Calculated properties

A surface Si atom (bonded to O and 2 Si, and to O of the adsorbate; 1.4 Å below the adsorbate-free surface's top heavy atom) beside reacted MeCHO (inserted into a surface Si-Si bond) on Si(100)-(2×1), with one OH and one H on each dimer, and every OH on the same side of the row (coverage 0.85 per nm²) was studied in PBEsol ΔSCF on r2SCAN+rVV10 geometries (remark: other products may be lower), where its core-level Si 2p3/2 binding energy (from the vacuum level of the adsorbate-free surface, calibrated to one measured line) equals 105.17 eV and its core-level Si 2p3/2 binding-energy shift (relative to the substrate's own line) equals 1.46 eV. The reaction O-H* + TiCl4 → O-TiCl3* + HCl (first ligand exchange) on hydroxylated (-111) surface of monoclinic HfO2, bearing 2.3 terminal and 2.3 bridging OH groups per square nanometre (in-plane supercell area 1.31 nm²) was studied in rev-vdW-DF2//r2SCAN+rVV10 (remark: r2SCAN+rVV10 missed its lab check on barriers; a lower path may exist), where its activation barrier (from the adsorbed state) equals 0.43 eV, its transition-state energy (relative to the separated reactants) equals -1.09 eV and its reverse barrier (from the adsorbed products) equals 0.66 eV. Within RPBE on rescaled r2SCAN geometries, the Cu-In complex formed by replacing two Ag atoms with one Cu and one In in elemental silver (Ag) (space group Fm-3m) (108-site cell, d_pair = 2.87 Å, site-to-site distance 2.90 Å, 4 host neighbors in common) (remark: the same calculation in r2SCAN missed its lab check on indium's pairs in Cu and Ag) is found to have a binding energy (positive if they attract) of 0.021 eV. Within r2SCAN+rVV10, the etch step (*O)2Si(CH3)2 + HF(g) → (*O)SiF(CH3)2 + *OH (HF breaking the Si-O back bond) on amorphous SiO2 with 4.1 × 10¹⁴ Si-CH3 groups/cm² (Si site with initial bond lengths Si-O 1.64, 1.65 Å and Si-C 1.84, 1.85 Å, breaking the 1.65 Å bond, 1.45 nm² cell) (remark: may include the release of crowding strain; one patch of a glass that a learned potential made; one site of one small amorphous model) is found to have a computed gap of the thin slab with its surface states (with the products adsorbed) of 6.26 eV.